{"compound": "PaZrTc₂", "space_group": "Fm3̄m", "method": "r²SCAN", "formation energy per atom [eV per atom]": -0.34}
{"compound": "Ba₂MgO₃(101̄)", "space_group": "C2/c", "method": "r²SCAN", "specific surface energy [J/m2]": 0.70}
{"compound": "monoclinic AlNbO4", "space_group": "C2/m", "method": "derived from HSE06, and from the study of self-trapping (r²SCAN, with the carrier's self-interaction removed), with any spin-orbit correction", "theoretical self-trapped electron level above the VBM (any SOC correction included in the gap) [eV]": 3.92}
{"compound": "Mn₇SiO₁₂", "space_group": "I4₁/acd", "method": "r²SCAN+U", "formation energy per atom [eV per atom]": -2.23, "experimental value": "formation enthalpy = -4260 kJ/mol (braunite, 298.15 K)"}
{"compound": "Ba₁₈Sr₃₅CdO₅₄", "space_group": "P1", "method": "r²SCAN", "density [g/cm³]": 5.45, "ΔE vs. competing phases [meV/atom]": 26, "E_coh [eV per atom]": 5.20}
{"compound": "Ag(C4H6N2S)(NO3)", "space_group": "P21", "method": "r²SCAN+rVV10", "self-trapping energy EST of a hole [eV]": 0.264, "hole polaron level above the VBM [eV]": 0.72}
{"compound": "Ag₂HfTeO₆", "space_group": "R3", "method": "r²SCAN", "net magnetic moment μ [μB per atom]": 0.00}
{"compound": "YPt₂Zn₃", "space_group": "P6/mmm", "method": "r²SCAN", "G-modulus [GPa]": 54, "Young's modulus [GPa]": 144}
{"compound": "MgZnS₂", "space_group": "P4̄m2", "system": "Pd at an interstitial site", "method": "the study of a defect (r²SCAN, against HSE06's band edges)", "defect formation energy (DFE) with EF at the center of the band gap, under defect-favoring growth conditions [eV]": 1.60, "interstitial formation energy at mid-gap (elemental reference) [eV]": 1.47}
{"compound": "silver orthoarsenate", "space_group": "P4̄3n", "system": "neutral missing O atom, under oxygen-rich conditions", "method": "HSE06", "energy of formation [eV]": 1.80}
{"compound": "zincblende boron monophosphide(110)", "space_group": "F4̄3m", "method": "r²SCAN", "χ (semilocal DFT) [eV]": 4.27, "IE (semilocal DFT) [eV]": 5.68}
{"compound": "Ba₈Zr₃Sb₄O₂₄", "space_group": "I4/mmm", "method": "HSE06", "volume per atom [Å3/atom]": 14.5}
{"compound": "BiHg₄S₂Cl₅", "space_group": "P2₁", "method": "r²SCAN+rVV10", "volume per atom [Å3/atom]": 28.1}
{"compound": "Nb₅B₆(101)", "space_group": "Cmmm", "method": "r²SCAN", "WF [eV]": 4.15}
{"compound": "copper barium tin sulfide", "space_group": "Ama2", "method": "r²SCAN+rVV10", "formation energy per atom [eV per atom]": -0.97}
{"compound": "CdSbBr", "space_group": "Cmcm", "method": "rev-vdW-DF2", "formation energy per atom [eV per atom]": -0.39}
{"compound": "Pd₅InP(113)", "space_group": "P4/mmm", "method": "r²SCAN", "specific surface energy [J/m2]": 1.49}
{"compound": "Zn₅Al₂S₈", "space_group": "C2", "method": "r²SCAN", "formation energy per atom [eV per atom]": -1.06}
{"compound": "Ni₂CrS₄(121)", "space_group": "Imma", "method": "r²SCAN", "specific surface energy [J/m2]": 0.84}
{"compound": "GdCoGa₂", "space_group": "Cmmm", "method": "BEEF-vdW", "formation energy per atom [eV per atom]": -0.49}
{"compound": "CaNiGe₂(110)", "space_group": "Cmcm", "system": "NM calculation", "method": "PBEsol", "WF [eV]": 3.26}
{"compound": "CuCSO₃F₃", "space_group": "R3̄", "method": "r²SCAN+rVV10", "density [g/cm³]": 3.25, "ΔE vs. competing phases [meV/atom]": 228, "E_coh [eV per atom]": 4.22}
{"compound": "Rb₃GeTe₃(210)", "space_group": "C2/c", "method": "r²SCAN+rVV10", "specific surface energy [J/m2]": 0.33}
{"compound": "Li₁₁Sr₃", "space_group": "Immm", "method": "r²SCAN+rVV10", "formation energy per atom [eV per atom]": 0.02}